MACE-MPA-0 (machine-learned potential) predicts that SnZrTe (space group P4/nmm, no. 129) (lattice fixed to that of ZrGeTe) has an incompressibility of 169 GPa.

PET-MAD-S 1.6+D3(BJ) (machine-learned potential) predicts that PtZrGe (space group F-43m, no. 216) has an incompressibility of 150 GPa.

PBEsol+SOC gives bcc Na an incompressibility of 8 GPa. In experiments on it, the bulk modulus is 6.4 GPa (298 K, isothermal).

PET-OMat-S (machine-learned potential) predicts that CrMo5Ti2N8 (space group P3m1, no. 156) has an incompressibility of 310 GPa.

GGA-PBEsol gives Zn2CaS2Se (space group Imm2, no. 44) an incompressibility of 53 GPa.

PET-OMat-S (machine-learned potential) gives Cd2PCl (space group R3m, no. 160) an incompressibility of 24 GPa.

MACE-MPA-0 (machine-learned potential) gives CrNbCSi (space group R3m) an incompressibility of 165 GPa.

SevenNet-0 (machine-learned potential) gives Al2RhNi (space group P4/mmm, no. 123) an incompressibility of 178 GPa.